Computed values

calcium yttrium cobalt silicide (CaYCo2Si4) (Amm2); r²SCAN; interband ε2 (0.5 eV): 44; interband ε2 (0.75 eV): 32; interband ε2 (1 eV): 24; interband ε2 (1.25 eV): 18; interband ε2 (1.5 eV): 14; interband ε2 (2 eV): 11
Ac2AuOP2 (C2/m); r²SCAN shifted to the HSE06 gap; refractive index at long wavelengths: 3.42; electronic permittivity: 11.7; refractive index at 589 nm: 3.68; birefringence at long wavelengths: 0.772; birefringence at 589 nm: 0.973; onset of direct absorption at 1 per μm: 0.92 eV
Ba4Se2IBr (P2/m); r²SCAN+rVV10; resistivity times mean free path along worst axis: 28.5 ×10⁻¹⁶ Ω m²
potassium cadmium phosphide (KCdP) (P4/nmm); r²SCAN+rVV10; electron mass (in the ab plane): 0.15 m_e; electron mass (along c): 0.19 m_e
In(TeO3)F (P21/c); r²SCAN+rVV10; electrons per atom (filled shells, In 5s): 0.5; band centre from the valence band top (filled shells, In 5s): -5.24 eV; electrons per atom (filled shells, In 5p): 0.7; band centre from the valence band top (filled shells, In 5p): -3.64 eV; electrons per atom (filled shells, Te 5s): 1.4; band centre from the valence band top (filled shells, Te 5s): -7.94 eV
strontium lanthanum platinum oxide (SrLa2PtO5) (P4/mbm); r²SCAN; mean Bader basin volume (Sr): 18.3 Å³; mean Bader basin volume (La): 17.1 Å³; mean Bader basin volume (Pt): 19.4 Å³; mean Bader basin volume (O): 13.2 Å³
radium actinium osmium oxide (Ra2AcOsO6) (Fm-3m); r²SCAN; mean Bader basin volume (Ra): 27.3 Å³; mean Bader basin volume (Ac): 19.9 Å³; mean Bader basin volume (Os): 10.6 Å³; mean Bader basin volume (O): 14.1 Å³
niobium oxide (Nb6O) (C2/m); r²SCAN; states at the Fermi level per eV per atom of its element (Nb 4d): 0.62; states at the Fermi level per eV per atom of its element (O 2p): 0.038